First-principles data

One impact of a neutral 50 eV Ar atom on α-cristobalite SiO2 (101) with 4.9 Q3 silanols/nm², after 4.9 HCl/nm² was added (along the surface normal, aiming point 0.1 Å from the uppermost Si atom, trajectory missing Cl 2.3 Å above the top by 1.42 Å and H 0.8 Å above the top by 0.07 Å, 0 K slab) was studied in r2SCAN molecular dynamics (remark: one trajectory, not a mean), where its residual kinetic energy of the retained atoms when the run ends at 502 fs equals 7.65 eV, its rise in the system's potential energy when the run ends at 502 fs equals 9.47 eV and its E_diss (damping into the surrounding solid, end of the 502 fs run) equals 27.81 eV.